## Sc2ON [I41/amd], (100) surface
r2SCAN results
workfunction: 1.77 eV

## Au5Bi2Sb4(0001) surface [#164]
r²SCAN+D4 results
workfunction: 3.90 eV

## HfSi2Ta3(111) surface [#65]
r2SCAN results
workfunction: 3.71 eV

## CaCoGa5(102) surface [#123], without spin polarization
r2SCAN results
workfunction: 3.96 eV

## GeRhZr(100) surface [#216]
r2SCAN results
workfunction: 3.70 eV

## InS2Sb2Se4Zn(001) surface [#11]
r²SCAN+rVV10 results
workfunction: 5.65 eV

## B6Ta5(081) surface [#65]
r2SCAN results
workfunction: 4.66 eV

## GaIr2(20-1) surface [#10]
r2SCAN results
workfunction: 5.13 eV

## Mg2Ni3Pt(101) surface [#63]
r2SCAN results
workfunction: 4.15 eV

## Ge4Sc2Ti3(010) surface [#62]
r2SCAN results
workfunction: 4.84 eV

## Cu3O8Ti3(0001) surface [#166]
r2SCAN results
workfunction: 4.72 eV

## cubic AlO4V2(100) surface
r2SCAN results
workfunction: 4.13 eV

## MgRh2Sn2(0001) surface [#164]
r2SCAN results
workfunction: 4.69 eV

## HgGeTe [P3m1], (11-20) surface
r²SCAN+rVV10 results
workfunction: 4.55 eV

## FeCo2Si3 [Cmmm], (151) surface
r2SCAN results
workfunction: 4.78 eV

## CaPd5 [P6/mmm], (21-30) surface
r2SCAN results
workfunction: 4.08 eV

## FeRh2Sc(111) surface [#225]
r2SCAN results
workfunction: 3.12 eV

## S2SeTa5(001) surface [#129]
r²SCAN+D4 results
workfunction: 3.65 eV

## Zr2TeI2 [Cm], (100) surface
r²SCAN+rVV10 results
workfunction: 3.87 eV

## S4SeSnTa2(100) surface [#14]
r²SCAN+rVV10 results
workfunction: 6.01 eV

## C4La3Rh(010) surface [#71]
r²SCAN+rVV10 results
workfunction: 2.77 eV

## IrMoPt7(010) surface [#42]
LDA results
workfunction: 5.76 eV

## Si2W(101) surface [#66]
r2SCAN results
workfunction: 4.54 eV
experiment: Si2W (I4/mmm): work function 4.7 eV (300 K)

## N2TaZr3(112) surface [#63]
r2SCAN results
workfunction: 3.19 eV

## ε-Cu3Sn [Pmmn], (001) surface
r2SCAN results
workfunction: 4.56 eV

## FeRh2Zn(001) surface [#123]
r2SCAN results
workfunction: 4.37 eV

## Pd4Y3(14-50) surface [#148]
r2SCAN results
workfunction: 3.52 eV

## Hf5As4 [I4/m], (001) surface
r2SCAN results
workfunction: 3.63 eV

## AsPRuSi(120) surface [#26]
PBEsol results
workfunction: 4.87 eV

## BaCaRu4Si4Y(100) surface [#65]
r2SCAN results
workfunction: 2.41 eV

## CuNb7S16(001) surface [#13]
r²SCAN+rVV10 results
workfunction: 6.12 eV

## Co6FeMn5(100) surface [#65]
r2SCAN results
workfunction: 4.44 eV